First-principles data

Q: What does optB88-vdW//rev-vdW-DF2 give for the step in which adsorbed CH$_3$CO and adsorbed O react to give adsorbed CH$_2$CO and adsorbed OH on Ru(10-15) (remark: not checked against measurements)?
A: The reaction energy E$_{rxn}$, non-interacting separate adsorbates is 0.17 eV.

Q: What does rev-vdW-DF2//r2SCAN+rVV10 give for the reaction O-H* + Ru(dmpd)2 → O-Ru(dmpd)* + Hdmpd (Ru(dmpd)2 = bis(2,4-dimethylpentadienyl)ruthenium) at a full inhibitor layer of acetic acid (bound by AcOH + OH* → C2H3O2* + H2O; 3.4 per nm²), less one molecule per cell, on a-SiO$_2$ with a surface OH coverage of 4.1 per nm² (A = 1.45 nm² per cell) (remark: not checked against measurements; a spectator ligand has slipped on or left its metal; one patch of a glass that a learned potential made; the slab has a lower form)?
A: The reaction energy with the products still adsorbed, referenced to the separated reactants is 0.47 eV.

Q: What does rev-vdW-DF2 give for the splitting of adsorbed H$_2$ into 2 adsorbed hydrogen atoms on the molybdenum (110) surface carrying 1.7 cyclopentadienyl groups per square nanometer (in-plane cell area 1.75 nm²) (remark: not checked against measurements)?
A: The reaction energy E$_{rxn}$, non-interacting separate adsorbates is -0.99 eV.

Task: estimate the optB88-vdW//rev-vdW-DF2 result for the loss of one F atom from adsorbed AlF$_3$ to the Rh(211) surface, leaving AlF$_2$* and F* (remark: this method puts whole depositions too far uphill).
Answer: reaction energy E$_{rxn}$, non-interacting separate adsorbates 0.58 eV

Task: estimate the RPBE//rev-vdW-DF2 result for the loss of one H atom from adsorbed CH$_2$CHCCH$_2$ to the Ir(111) surface, leaving CH$_2$CCHCH* and H* (remark: not checked against measurements).
Answer: reaction energy E$_{rxn}$, non-interacting separate adsorbates 0.13 eV

Q: What does ωB97M-V//r2SCAN+rVV10 give for the reaction O-H* + MoO2Cl2 → O-MoO2Cl* + HCl on amorphous WO$_3$ with 4.1 OH/nm² (model of the native oxide on W) (A = 1.46 nm² per cell) (remark: not checked against measurements; one patch of a glass that a learned potential made; other bonds change too)?
A: The reaction energy with the products still adsorbed, referenced to the separated reactants is -0.39 eV, the E(separated products) − E(separated reactants) is -0.04 eV and the byproduct desorption energy, E$_{des}$ is 0.36 eV.